DFT results

According to LDA, GaAl₃P₃As (Amm2, no. 38) has a mixing enthalpy with respect to Amm2 Ga₄P₃As and Amm2 Al₄P₃As of -2.765 meV per atom.

According to LDA, Ga₂Al₂P₃As (Amm2, no. 38) has a mixing enthalpy with respect to Amm2 Ga₄P₃As and Amm2 Al₄P₃As of 3.020 meV per atom.